First-principles data

Formula  Symmetry  Case  Theory  Remark  Result
Ti6AlAs2  P31m  neutral Al-on-As antisite, 27-atom cell, from the pure elements  r2SCAN  -  formation energy 2.5 eV
CuGeO3  C2/m  sheet, 2 layers  rVV10  not the ground state  electron affinity 6.3 eV
lithium superoxide  P2₁/c, monoclinic  neutral O monovacancy (4-fold site), 24-atom cell, O-rich  HSE06  doubtful: it includes the strain energy of another functional's geometry  formation energy 0.4 eV
Cu₉Al₂In  Immm, orthorhombic  -  WC  -  density of states within about 0.4 eV of the Fermi level 0.264 states/eV per atom
InGaAl₄Sb₆  Cm, monoclinic  -  r2SCAN  -  hole mass (harmonic mean over directions) 0.153 m_e
Al₂Ti₂GeO₉  C2/m, monoclinic  H substitutional on O (site 3 of 7), 1 in 18  r2SCAN  -  lattice constant a 14.85 Å; lattice constant b 5.473 Å; lattice constant c 8.060 Å; mean distance from the doped site to its 2 nearest neighbours 1.976 Å; change in volume per atom 9.090 %
RuPt(112̄0) slab  R3̄m, rhombohedral  6.8 Å film  LDA  -  density of states within about 0.2 eV of the Fermi level 1.661 states/eV per atom
RbNbAsO₅Cl  P4/nmm, tetragonal  neutral Rb monovacancy, 36-atom cell  optB88-vdW  -  net spin moment of the cell 1 μB; largest spin moment on one atom 0.155 μB
plutonium(II) hydride  Fm3̄m, cubic  -  HISS  not the ground state  density of states within about 0.4 eV of the Fermi level 0.579 states/eV per atom; spin polarisation near the Fermi level 89.12 %; largest spin moment on one atom 4.615 μB
Hf₄MnFe₃(110) slab  P4/mmm, tetragonal  4.4 Å film  PBEsol+SOC  -  magnetic moment 0.5 μB per atom
Sr₃Ni₄Sb₄  I4̄2m, tetragonal  Ca substitutional on Sr, 1 in 9  r2SCAN  -  lattice constant a 7.950 Å; lattice constant c 7.838 Å; mean distance from the doped site to its 8 nearest neighbours 3.181 Å; change in volume per atom -0.811 %
SnHgS2  R-3m  -  PET-OMAD-S (machine-learned potential)  -  lowest optical phonon at the zone centre (negative if imaginary) 20.19 cm⁻¹
In₅GaSe₄S₂  P3m1, trigonal  neutral In monovacancy (site 3 of 5), 36-atom cell  rVV10  -  calculated gap between filled and empty levels 0.000 eV
HfNb₃CN₂  C2, monoclinic  vanadium substitutional on Nb (site 3 of 3), 1 in 15  HSE06  -  substitution energy 0.5 eV
Sr4Pt2Au  R-3m  -  LDA  -  calculated band gap 0.0 eV
Pd₇SnGe₂(100) slab  I4/mmm, tetragonal  8.0 Å film  HISS  -  density of states within about 0.2 eV of the Fermi level 0.350 states/eV per atom
Co₂AuCuSn₄(112̄0) slab  P3̄m1, trigonal  10.1 Å film  HSE06  -  work function 4.6 eV
Pd₂NiPt₃Si₄  Amm2, orthorhombic  -  PET-OMat-S (machine-learned potential)  -  bulk modulus 176 GPa
Ga₃Al₃P₄As₂  Pm, monoclinic  neutral Al self-interstitial, 24-atom cell, from the pure elements  r2SCAN  doubtful  formation energy 3.4 eV
FeAl₆Si₂(101̄0) slab  P6̄2m, hexagonal  5.8 Å film  BEEF-vdW  -  work function 4.4 eV
MgHfPd₂  P6₃/mmc, hexagonal  Au substitutional on Pd, 1 in 16  HSE06  -  density of states within about 0.4 eV of the Fermi level 0.497 states/eV per atom
MgIn2  I4/mmm  neutral In vacancy, 27-atom cell, Mg-rich  PET-OMat-S (machine-learned potential)  -  formation energy 0.4 eV
La₂PdSb₂  P6₃mc, hexagonal  neutral La monovacancy (site 1 of 2), 40-atom cell, from the pure elements  r2SCAN  doubtful: it includes the strain energy of another functional's geometry  formation energy 4.8 eV
HfPtCuIn  F-43m  -  r²SCAN+SOC  -  density of states within about 0.2 eV of the Fermi level 0.345 states/eV per atom; mean Fermi velocity 4.578 10⁵ m/s